Simulation summary

amorphous oxide with a metal composition of In:Ga:Zn = 2:1:3, O atom (neighbours Ga at 1.89 Å (which has 4 O), In at 2.16 Å (4 O), In at 2.19 Å (5 O), In at 2.44 Å (5 O); 2.53 Å from the defect) at an O vacancy holding one H (charge +1; as H on metal; the missing O was bonded to 3 In; nearest metals In at 2.1 Å, In at 2.2 Å, In at 2.6 Å, Ga at 2.7 Å and Ga at 3.2 Å) / LAK ΔSCF on r2SCAN geometries (remark: not checked against measurements; a learned potential made the glass; without the cell's charged background, about 0.2 eV higher per unit of positive charge) / O 1s chemical shift in binding energy, referenced to the average of all O sites in the defect-free film 0.22 eV
amorphous gallium-zinc oxide (1:2 Ga:Zn), O atom (of a hydroxyl; neighbours Ga at 1.91 Å (which has 4 O), Zn at 1.96 Å (3 O), Zn at 2.18 Å (5 O); H at 1.008 Å; 1.01 Å from the defect) at an O vacancy holding two H (charge +2; as one H on metal and a hydroxyl; the missing O was bonded to 1 Ga and 3 Zn; nearest metals Zn at 1.7 Å, Zn at 2.0 Å, Zn at 2.9 Å, Ga at 3.0 Å and Zn at 3.1 Å) / HSE06 ΔSCF on r2SCAN geometries (remark: a learned potential made the glass; includes a lasting rearrangement of the glass; without the cell's charged background, about 0.2 eV higher per unit of positive charge) / O 1s chemical shift in binding energy, referenced to the average of all O sites in the defect-free film 1.38 eV